DFT results

We ran r²SCAN on Ir2Zn6Ga (C2/m, no. 12) and found that its density of states at the Fermi energy including spin-orbit interaction is 0.31 per eV per atom.
We ran r2SCAN+rVV10 on C30H22Co2N4O10 (P-1) and found that its 44 component of the elastic stiffness tensor in Voigt notation is 15.3 GPa, its 55 component of the elastic stiffness tensor in Voigt notation is 6.4 GPa, its 66 component of the elastic stiffness tensor in Voigt notation is 10.5 GPa, its 14 component of the elastic stiffness tensor in Voigt notation is 4.3 GPa, its 15 component of the elastic stiffness tensor in Voigt notation is -1.1 GPa and its 16 component of the elastic stiffness tensor in Voigt notation is -2.1 GPa.
When Sr2CdAsP (Cmc21, no. 36) is calculated with r2SCAN+rVV10, the G-modulus is 30.0 GPa, the Young's modulus (Y) is 74.5 GPa, the Poisson's ratio (μ) is 0.24, the mass density is 4.73 g/cm³, the bulk modulus −V(∂P/∂V) is 47.2 GPa and the elastic anisotropy index Aᵁ is 0.34.
When CeSc3(BO3)4 (R32) is calculated with r2SCAN+U shifted to the HSE06 gap, the direct optical absorption onset E_onset at 1 μm⁻¹ is 5.91 eV, the calculated absorption onset energy minus bandgap is 1.13 eV, the direct optical absorption onset E_onset at 10 μm⁻¹ is 8.04 eV, the direct-transition absorption coefficient α(589 nm) is 0.00 per μm and the ideal solar cell efficiency η (thickness L = 0.5 μm, direct absorption) is 0.0 %.